{"compound": "non-crystalline In-Zn oxide of metal composition In:Zn = 2:1", "system": "In atom (bonded to 6 O; 2.80 Å from the defect) at an O vacancy with one H 2.5 Å away (charge -1; as H on metal; the missing O was bonded to 4 In; the metals nearest to the vacant site are In at 1.6 Å, In at 1.9 Å, In at 2.4 Å, In at 2.6 Å and Zn at 3.6 Å)", "method": "LAK on r2SCAN geometries", "remark": "such values missed their lab check, which had only other elements; a learned potential made the glass; it may ionize in a larger cell; metals trap two of the electrons, and in HSE06 such forms are almost never as stable as charge +1", "indium-115 quadrupolar coupling C_Q [MHz]": -163}
{"compound": "a-In–Ga–Zn–O with cation ratio In:Ga:Zn = 10:1:1", "system": "In atom (bonded to 5 O at 2.06 to 2.17 Å), pristine structure from quench run 5", "method": "r2SCAN with semicore states", "remark": "such values missed their lab check, which had only other elements; a learned potential made the glass; the sign means little, as η is near 1", "indium-115 quadrupolar coupling C_Q [MHz]": 250}